DFT results

Crystal; Case; Method; Remark; Result
amorphous InGaZnO4; "O atom (bonded to 2 Ga and 2 Zn; 2.67 Å from the defect) at interstitial H (charge -1; as a hydroxyl; nearest metals Ga at 2.4 Å, Ga at 2.6 Å, Zn at 2.9 Å, In at 2.9 Å and Zn at 3.0 Å)"; r2SCAN meta-GGA; "such values missed their lab check; a learned potential made the glass; it may ionize in a larger cell; metals trap two of the electrons, and in HSE06 such forms are almost never as stable as charge +1; includes a lasting rearrangement of the glass"; "¹⁷O C_Q -3.24 MHz; EFG tensor asymmetry 0.53"
amorphous In-Ga-Zn oxide (In:Ga:Zn = 4:1:1); "O atom (bonded to 2 In and 1 Ga; 2.69 Å from the defect) at an O vacancy holding two H (charge 0; as two H on metals; the missing O was bonded to 4 In; nearest metals In at 2.2 Å, In at 2.2 Å, In at 2.2 Å, In at 2.3 Å and In at 3.7 Å)"; HSE06 on r2SCAN geometries; "such values missed their lab check; a learned potential made the glass; includes a lasting rearrangement of the glass"; ¹⁷O C_Q 4.96 MHz
amorphous InGaZnO_x (In/Ga/Zn molar ratio 3/1/2); O atom (bonded to 2 In, 1 Ga and 1 Zn at 1.86 to 2.20 Å), non-defective cell, melt-quench realization 2; HSE06 on r2SCAN geometries; "such values missed their lab check; a learned potential made the glass"; ¹⁷O C_Q -2.40 MHz
amorphous In-Ga-Zn oxide (In:Ga:Zn = 3:1:1); "O atom (bonded to 2 In and 2 Zn; to 2 In and 1 Zn without the defect; 3.42 Å from the defect) at interstitial H (charge -1; as a hydroxyl; nearest metals Zn at 2.5 Å, Ga at 2.5 Å, Zn at 2.5 Å, In at 2.6 Å and In at 2.8 Å)"; r2SCAN meta-GGA; "such values missed their lab check; a learned potential made the glass; it may ionize in a larger cell; metals trap two of the electrons, and in HSE06 such forms are almost never as stable as charge +1; includes a lasting rearrangement of the glass"; "¹⁷O C_Q 3.59 MHz; EFG tensor asymmetry 0.55"